Calculated properties

We ran r2SCAN ΔSCF on r2SCAN+rVV10 geometries on a C atom (bonded to 3 H and C; one of 2 alike) of intact adsorbed acetone on HfO2(-111) (monoclinic, clean surface) (at a coverage of 0.76/nm²) (remark: its lab check passed, but had no case like this; a bond of the surface opens) and found that its binding energy Eb of the carbon 1s level with respect to the vacuum level of the surface without adsorbates (calibrated to one measured line) is 289.52 eV. When the (V_O–W_Hf) defect complex in ordered Hf0.5Zr0.5O2 (space group Pc, #7) (ordered phase of the alloy, minimum-energy defect configuration at each q) is calculated with HSE06 (remark: the supercell may bias an open shell's anisotropy; not checked against measurements), the change in defect formation energy at -1.5% volumetric strain under hydrostatic deformation, charge state +3, Fermi level at the VBM is -36 meV, the change in defect formation energy at +1.5% volumetric strain under hydrostatic deformation, charge state +3, Fermi level at the VBM is 9 meV, the formation energy at -2% (001) biaxial strain relative to the unstrained crystal, charge state +3, Fermi level at the valence band maximum is 25 meV, the ΔE^f (q = +3, EF = Ev, σ ∥ [100], ε = -1%) is 63 meV and the ΔE^f (q = +3, EF = Ev, σ ∥ [100], ε = +1%) is -79 meV. We ran r2SCAN on GaAlAs2:Cd (P-4m2, [Cd] = 3.4×10²⁰ cm⁻³, 3.12% of Ga sites) (atomically ordered alloy, neutral dopants on a regular lattice, r2SCAN cell of the dopant-free crystal, SOC off) (remark: not checked against measurements) and found that its undoped-host Γ-valley offset EΓ − Ec is 0.074 eV, its Δ(EΓ − Ec) of the Γ conduction valley on doping is -0.002 eV, its EC at 0.94 of ΓM minus E_CBM (undoped host) is 0.304 eV and its change on doping in the energy of the conduction valley at 0.94 of the way from Γ to M relative to the band edge is -0.013 eV. We ran r2SCAN on the recoil ejection of Cl from the surface of monolayer of MoS2, then modified (added Cl: 2.9 per nm²) (kick along the outward normal to the Cl atom, which has 2 Cl-Mo bonds to the surface and lies 4.29 Å below the highest atom, 1.40 nm² cell at 0 K) (remark: not checked against measurements) and found that its energy to remove a neutral Cl atom to infinity without relaxation is 3.49 eV. When the aqueous cleavage of the W-O bond of WO2(OH)-OWO2OH (a cluster model of WO3) by HF with H3O⁺ (3 further explicit waters, etchant at 1 mol/L, its parts already together, a path on which the metal first binds the new group) is calculated with ωB97M-V/SMD//B3LYP-D4 (remark: this method missed its lab check; rough, as its top isn't a saddle; the metal has fewer neighbors than in many solids, so may react far more easily than its film; the metal may hold too few waters; ωB97M-V's barriers on metals are below measured ones; forms with a further bridge, which can be much lower, were left out), the gas-phase electronic contribution to the activation free energy at 25 °C is 65.2 kJ/mol, the solvation contribution to the Gibbs free energy of activation (implicit solvent, 25 °C) is -11.2 kJ/mol, the ZPE part of the Gibbs barrier (25 °C) is -3.4 kJ/mol, the thermal enthalpy contribution to ΔG‡ at 25 °C is -0.5 kJ/mol and the −TΔS‡ at 25 °C is -0.7 kJ/mol. We ran rev-vdW-DF2//r2SCAN+rVV10 on the reaction O-H* + SiH3(NiPr2) → O-SiH3* + HNiPr2 (first ligand exchange) on hydroxylated alpha-Al2O3(0001) with 5.1 singly coordinated (terminal) OH and 5.1 bridging OH per nm² (lateral cell area of 1.37 nm²) (remark: r2SCAN+rVV10 missed its lab check on barriers) and found that its Ea (relative to the adsorbed state) is 0.73 eV, its TS energy vs. separated reactants is 0.11 eV, its reverse activation energy from the adsorbed products is 1.36 eV and its overall kinetic barrier for reaction and desorption (largest cumulative climb between any state and a later one) is 0.73 eV. We ran HSE06 on Ag_Zr in monoclinic ZrO2 (space group P2_1/c, #14) (charge -2, spin 1/2, about C1 symmetry, nucleus: O with 3 Zr at 2.09 to 2.22 Å and 1 Ag at 2.12 Å, 2.12 Å from the atom with the most spin) and found that its oxygen-17 hyperfine interaction tensor eigenvalue closest to zero is -26.7 MHz, its intermediate-magnitude principal value of the ¹⁷O hyperfine tensor is -26.9 MHz, its ¹⁷O HFC principal value Aii (greatest in magnitude) is -68.2 MHz and its core-polarization contribution to the ¹⁷O isotropic hyperfine coupling constant is 11.1 MHz. We ran DD-RSH-CAM on C_S in ordered GeSe0.25S0.75 (space group P-1, #2) (ordered alloy, Wyckoff position 2i, coordinated by 3 Ge at an average distance of 2.43 Å) and found that its C–S nearest-neighbour bond length for charge +4 is 1.76 angstrom, its off-centre displacement of the C atom at charge +4 is 3.20 angstrom, its C–Ge nearest-neighbour bond length for charge 0 is 1.83 angstrom, its off-centre displacement of the C atom at charge 0 is 0.52 angstrom, its C–Ge nearest-neighbour bond length for charge -1 is 1.99 angstrom and its off-centre displacement of the C atom at charge -1 is 0.30 angstrom. When V_Al at the Al core of the 90° Shockley partial dislocation in AlAs (space group F-43m, #216) (Burgers vector 1/6⟨112⟩, line along ⟨110⟩, glide plane (111), core structure: glide set, with the double-period reconstruction, one defect per 16.1 Å of line) is calculated with r2SCAN (remark: this method missed its lab check in Si; includes the potential of a charged line, which depends on the cell), the binding energy to the dislocation (positive = attractive) for a mid-gap Fermi level, charge state +1 at the core and -2 in the bulk is 3.27 eV, the Eb to the dislocation (q = +1, Eb > 0 attractive) is 4.23 eV and the Eb to the dislocation (q = -1, Eb > 0 attractive) is 2.20 eV. We ran harmonic transition-state theory on rev-vdW-DF2 on the decomposition of AlI* to Al* and I* on the (110) surface of CoAl, Al/Co-terminated and precovered with 6.6 O per nm² (lateral cell area: 0.91 nm²) (remark: this method missed its lab check on clean surfaces' barriers) and found that its base-10 logarithm of the forward reaction rate constant in s⁻¹ at 200 °C is 4.1, its base-10 logarithm of the forward reaction rate constant in s⁻¹ at 300 °C is 5.5, its base-10 logarithm of the forward reaction rate constant in s⁻¹ at 400 °C is 6.6 and its log10(k_rev/s⁻¹) at 300 °C, per site at unit coverages is 8.0. When the band of the skeletal bend at Si bonded to three C and O (mixed with the motion of the slab's own bonds; one mode per cell) at the reacting site after the step O-H* + SiMe3(NMe2) → O-SiMe3* + HNMe2 on Si0.5Ge0.5(100), with OH on each dimer's Si and H on its Ge, on alternate sides of the row (A_cell = 1.2 nm²) is calculated with PBEsol (remark: not checked against measurements; one random arrangement of the alloy; the product may have lower forms), the infrared intensity per cell for polarization perpendicular to the surface is 2.6 km/mol. When an extra Rh atom in amorphous La2O3 (charge 0, mean over cells' lowest sites) is calculated with PBEsol on r2SCAN geometries (remark: not checked against measurements; a learned potential made the glass; the glass settled further in some cells; an electronic state is unsure), the formation energy in the Rh-rich limit (bulk Rh reference) is 1.95 eV and the solution energy relative to an isolated Rh atom is -4.72 eV. We ran RPBE//rev-vdW-DF2 on bond scission in SiBr3Cl* yielding SiBr2Cl* + Br* on hexagonal MoSi2(10-11) terminated by Si atoms (remark: the surface itself rearranges; the reactant is unbound in this method, so this means little) and found that its transition-state energy relative to the adsorbed reactant is 0.89 eV. When a free-standing fluorite (Fm-3m) CeO2(111) slab with 6 cation layers (1×2 cell, bare, 1 Hf_Ce per 102 Å² cell, dopants in the second cation layer) is calculated with one-shot HSE06 on r2SCAN+rVV10 orbitals and geometries (remark: not checked against measurements; the k-mesh can miss a band edge), the ionisation energy at the face closer to the dopants is 7.12 eV and the E_vac − E_VBM at the far surface is 7.12 eV. We ran rev-vdW-DF2 on the band of the O-H stretch of hydrogen-bonded OH bonded to Si (the higher in wavenumber of 2 such; one mode per cell) at the reacting site before the step O-Ru(C5H5)(CO)2* + H2O → O-Ru(OH)(CO)2* + CpH (earlier: RuCpEt(CO)2 binds at O-H and loses Et as C2H6) on hydroxylated (101) face of α-cristobalite SiO2 with 4.9 OH nm⁻² present as single silanols (A_cell = 1.6 nm²) (remark: such values missed their lab check in r2SCAN+rVV10) and found that its harmonic frequency ω is 3459 cm⁻¹. When an O atom (bonded to 1 In and 3 Ga; 3.00 Å from the defect) at an O vacancy with one H 5.5 Å away (charge +1; as H on metal; the missing O was bonded to 1 In and 2 Ga; the metals nearest to the vacant site are Ga at 1.8 Å, Ga at 2.1 Å, In at 2.3 Å, Ga at 2.8 Å and Ga at 3.3 Å) in amorphous indium gallium zinc oxide with an atomic ratio of In:Ga:Zn = 2:3:1 is calculated with LAK on r2SCAN geometries (remark: such values missed their lab check; a learned potential made the glass), the ¹⁷O quadrupolar coupling constant C_Q is 2.62 MHz. We ran harmonic transition-state theory on RPBE//rev-vdW-DF2 on the loss of one H atom from adsorbed N2H4 to the Ru(0001) surface, leaving NH2NH* and H*, at a chlorine precoverage of 5.9 atoms per nm² (lateral cell area: 1.02 nm²) and found that its base-10 logarithm of the forward reaction rate constant in s⁻¹ at 200 °C is 1.8, its base-10 logarithm of the forward reaction rate constant in s⁻¹ at 300 °C is 3.9, its base-10 logarithm of the forward reaction rate constant in s⁻¹ at 400 °C is 5.3 and its log10(k_rev/s⁻¹) at 300 °C, per site at unit coverages is 4.2. When Co on Y's site in cubic Y2O3 (space group Ia-3) (on the Y site with 6 O neighbours at a mean 2.28 Å, net spin 5 μB at charge +3 and 6 μB at charge +2) is calculated with HSE06 (remark: the same atoms are lower as another defect; may be a broken-symmetry spin state; the spin is unsure; the carrier changes its orbital on the way; the host also self-traps holes; such barriers missed their lab check, and real ones can be far lower), the height of the crossing point above the initial-state minimum in the configuration coordinate diagram, hole capture at q = +2 is 0.18 eV. When Au_i in zinc-blende CdS is calculated with DD-RSH-CAM (remark: a lower state may be missing; this method missed its lab check), the highest stable charge state is 1 e and the minimum stable charge q_min is 0.00 e. When the reaction NiCl2* → NiCl* + Cl* on Si-terminated NiSi2(111) precovered with 7.8 H per nm² (1.15 nm² cell) is calculated with harmonic transition-state theory on optB88-vdW//rev-vdW-DF2 (remark: the same calculation in rev-vdW-DF2 missed its lab check on clean surfaces' barriers; the layer rearranges into a higher form than its reference, and a lower one may exist), the decadic logarithm of the reactive sticking coefficient at 300 °C in the absence of blocking by the layer is 0.0. We ran r2SCAN ΔSCF on r2SCAN+rVV10 geometries on a C atom (bonded to H, C and S, and to Ta of the surface; one of 2 alike) of intact adsorbed thiophene on TaN(100) (cubic, clean, distorted) (at a coverage of 0.65/nm²) (remark: its lab check passed, but had no case like this; the thin slab distorts; the surface is metastable, as it has a lower form; the slab is probably too thin, so it may be 0.4 eV off) and found that its C 1s core-level binding energy (CLBE, Fermi-level reference, aligned to one measured peak) is 284.65 eV. We ran BEEF-vdW on rescaled rev-vdW-DF2 geometries on subsurface F interstitial at the Al-terminated NiAl(100) surface (F areal density 1.5 nm⁻², energetically preferred site between 2.15 and 4.3 Å deep) (remark: the same calculation in rev-vdW-DF2 missed its lab check on pure metals) and found that its ΔE vs. F(ads) is 5.03 eV. We ran ωB97X-D3(BJ) on the product complex of the gas-phase oxygen transfer Ru(cymene) + N2O → RuO(cymene) + N2 (triplet; cymene: p-cymene) and found that its N–O distance (bond broken in the reaction) is 2.70 angstrom, its Mayer bond order of the reaction's scissile N–O bond is 0.00, its r_Ru–O (bond formed during the reaction) is 1.77 angstrom and its Ru-O Mayer bond order (bond formed by the reaction) is 1.50. We ran r2SCAN on r2SCAN+rVV10 geometries on a C atom (bonded to O, and to Al of the surface) of intact adsorbed CO on AlN(0001) surface with three F atoms per four surface Al atoms (at a coverage of 1.00/nm²) (remark: the slab has an unscreened polarization field; a bond of the surface opens) and found that its atoms-in-molecules (AIM) charge on C in the ground state is 1.03 e.